We ran DFT (LDA) on Sc10Sn3Sb3 (P-62m) and found that its DOS near E$_F$ (about ±0.4 eV) is 0.867 states/eV per atom.

We ran r2SCAN+rVV10 on tetragonal Ni$_3$Sn (I4/mmm) and found that its formation energy is -0.13 eV/atom. In the lab, Ni3Sn (LT, P63/mmc) shows a formation enthalpy of -93.8 kJ/mol (298 K).

When a neutral vacant palladium site (site 3 of 5) in tetragonal HfPd$_{14}$Al (P4/mmm) (supercell of 32 atoms) is calculated with DFT-PBEsol, the DOS near E$_F$ (about ±0.4 eV) is 0.994 states/eV per atom.

When monoclinic ordered AgAlS$_{0.5}$Te$_{1.5}$ (C2) is calculated with DFT-PBEsol, the isotropic aggregate V$_S$ is 1.862 km s⁻¹ and the Debye temperature from elastic constants is 206.9 K.

When Fe2PtPdNi2 (P4/mmm) is calculated with DFT-r2SCAN, the formation energy is -0.09 eV/atom.

We ran DFT-r2SCAN on a neutral vacant yttrium site (next to 4 Ge and 3 Pd) in orthorhombic Y$_4$Pd$_3$Ge (Pmm2) (supercell of 32 atoms) and found that its DOS near E$_F$ (about ±0.4 eV) is 0.626 states/eV per atom.

When orthorhombic ordered Hf$_{0.2}$Ti$_{0.8}$N(010) surface (Immm) (4.3 Å thick) is calculated with DFT-r2SCAN, the vacuum work function is 2.64 eV.

When tellurium incorporated on the arsenic sublattice in monoclinic ordered BeSiP$_{1.5}$As$_{0.5}$ (C2) (1 out of 6) is calculated with DFT-HSE06 (remark: doubtful: it includes the strain energy of another functional's geometry), the energy of substitution is 1.70 eV.